Calculated properties

## InGa2N3 in Cm, -1% biaxial strain in the (100) plane
PBE results
hole mass (harmonic mean over directions): 0.198 m_e
energy relative to the unstrained cell: 2.947 meV/atom
mean in-plane stress, positive in tension: -3.511 GPa

## GaAl3As3Sb in R3m, no. 160
LDA results
elastic constant C33: 138.2 GPa
elastic constant C44: 34.63 GPa
Poisson's ratio (Hill average): 0.255
Vickers hardness (empirical estimate): 5.996 GPa
longitudinal speed of sound in a polycrystal: 5.275 km/s
transverse speed of sound in a polycrystal: 3.023 km/s

## W2V2Ge3Si5 in Pm
SevenNet-0 (machine-learned potential) results
formation energy: -0.3 eV per atom

## SrAgSF in P4/nmm, no. 129
SevenNet-0 (machine-learned potential) results
formation energy: -2.0 eV per atom

## ZrPtS4 in C2/m
PBE+D3(BJ) results
shortest distance from S to its first shell of neighbours: 2.424 Å
longest distance from S to its first shell of neighbours: 2.565 Å

## Ba2TiSnO6 in P4/mmm, no. 123, (001) in-plane biaxial strain of -2.25%
rigid-ion Morse (force field) results
energy relative to the unstrained cell: 11.96 meV/atom
mean in-plane stress, positive in tension: -6.622 GPa

## YI3, sheet
LDA results
mean electron effective mass: 0.73 electron masses

## AgInCuSn in Pm, no. 6, under an applied pressure of 2 GPa
PET-OMat-S (machine-learned potential) results
volume: 20 Å³ per atom

## hexagonal BaCl2, -3% strain applied along the [0001] axis
PBE0@PBE results
computed smallest direct gap: 6.437 eV

## CaSrTi2O6 in Pmm2
r²SCAN+rVV10 results
computed smallest direct gap: 2.674 eV

## CdZn3O4 in Cm, no. 8, +2% strain applied along the [100] axis
PBE results
longest distance from Zn to its first shell of neighbours: 2.065 Å
mean transverse strain: -0.741 %

## ZnGeO2 in P4mm
rev-vdW-DF2 results
density: 4.982 g/cm³
mean distance to the nearest neighbour: 2.051 Å
lattice constant a: 3.830 Å
lattice constant c: 11.59 Å
mean distance from the Ge site to its 4 nearest neighbours: 2.143 Å

## Na2SO4-V, +3% [100] uniaxial strain, lateral dimensions fixed
LDA results
energy relative to the unstrained cell: 2.735 meV/atom
uniaxial stress, positive in tension: 2.625 GPa

## PAsO4 in Pnma, no. 62, (001) in-plane biaxial strain of -1.6%
PBE+D3(BJ) results
longest distance from As to its first shell of neighbours: 1.836 Å
strain normal to the (001) plane: 2.611 %

## K2MgSnO4 in F-43m, no. 216
HSE06@PBE results
computed smallest direct gap: 3.323 eV

## BiIn2GaSe6 in R3, no. 146
GLLB-SC results
computed band gap: 1.4 eV